DFT-HSE06 gives Pd substituting for Cu in beta-CuCNS (P6_3mc) (1/8 substitution) (remark: doubtful) a total magnetic moment per cell of 0.111 μ_B and a highest spin moment of any atom of 0.055 μ_B.

DFT-r2SCAN predicts that a (010) slab of Sc6Zn5Sn (Cmmm) (7.1 Å slab) has an E_vac − E_F of 3.88 eV.

r²SCAN+SOC predicts that a (110) slab of RhPt4Al5 (P4/m) (19.1 Å slab) has a DOS within ~0.2 eV of E_F of 0.356 states/eV per atom.

r²SCAN+SOC gives a (110) slab of TiTaNbIr (F-43m) (8.9 Å slab) a DOS within ~0.2 eV of E_F of 0.926 states/eV per atom.

DFT-PBEsol predicts that a (100) slab of La5IrGa2 (Pbam) (15.8 Å slab) has a DOS within ~0.2 eV of E_F of 1.134 states/eV per atom.

SOGGA gives CoPt7Ge4 (Pm) (remark: doubtful: it includes the strain energy of another functional's geometry) a ΔH_f of -0.32 eV atom⁻¹.

DFT-r2SCAN gives a two-dimensional crystal of UWO4F4 a conduction band minimum below the vacuum level of 7.91 eV.

PET-OMAD-S (machine-learned potential) gives Y5RhAu4 (P4/mmm) a B_0 of 94 GPa.

v2-sregTM gives a (10-10) slab of Mg2Ga (P-62m) (13.4 Å slab) (remark: doubtful) an E_vac − E_F of 3.90 eV.

DFT-HSE06 predicts that a (010) slab of In2AlP3 (Cm) (18.3 Å slab) has a calculated lowest direct band-gap energy E_dir of 2.171 eV.

DFT-r2SCAN predicts that Mn substituting for Cr (site 1 of 2) in CaCr2HfO6 (R3) (1/8 substitution) has a total magnetic moment per cell of 1 μ_B and a highest spin moment of any atom of 3.372 μ_B.

vdW-DF3-opt1 predicts that a (110) slab of Rb4Hg2O (C2/m) (12.3 Å slab) (remark: doubtful: it includes the strain energy of another functional's geometry) has a γ_surf of 0.20 J m⁻².